Calculated properties

crystal; space group; method; average electron effective mass [m_e]; expt.
hexagonal TiO2; P6_222; r2SCAN; 1.21; TiO2 (anatase, I41/amd): electron mass = 1 m_e (smallest effective mass, slightly oxygen-deficient)